## ordered RhCd₀.₅Zn₁.₅ [Cmmm, No. 65]
DFT-PBEsol results
wavenumber of the lowest-lying optical phonon at the Brillouin zone centre (negative if imaginary): 105.9 1/cm

## ordered Ti₂In₀.₅Al₀.₅ [P6̄m2, No. 187]
DFT-PBEsol results
density of states within about 0.2 eV of the Fermi energy: 1.173 states/eV per atom
G_Hill: 59.34 GPa
Young's modulus (Voigt–Reuss–Hill average): 152.6 GPa
C11: 205.4 GPa
C12: 112.2 GPa
C13: 51.87 GPa

## gurimite (Ba₃V₂O₈), -1% biaxial strain in the (0001) plane
TM results
calculated direct gap E_g,dir: 4.013 eV
lab value: unstrained Ba3V2O8 (rhombohedral, R-3m): optical gap 4.0 eV (fundamental absorption boundary, optical absorption)

## Ba2AuP [Fm-3m], -1.5% biaxial strain in the (111) plane
DFT-r2SCAN results
wavenumber of the lowest-lying optical phonon at the Brillouin zone centre (negative if imaginary): 60.04 1/cm
mean clamped-ion dielectric constant: 14.85
long-wavelength index of refraction (isotropic average): 3.854

## LuCuO₂ [P6₃/mmc, No. 194]
mBEEF results
E_f: -2.59 eV atom⁻¹

## Li₂Mg₂SbBi [P4mm, No. 99]
DFT-PBEsol results
remark: doubtful
static dielectric constant ε_0: 39.0

## Ag₄LiI₅ [R3̄m, No. 166]
DFT-HSE06 results
volume per atom: 28.8 Å^3/atom

## VNi6Bi [P4/mmm], -3% biaxial strain in the (001) plane, other dimensions held
DFT (LDA) results
remark: doubtful: the average over energy may be far from the value at the Fermi level itself, and can even change the other way
density of states within about 0.2 eV of the Fermi energy: 0.757 states/eV per atom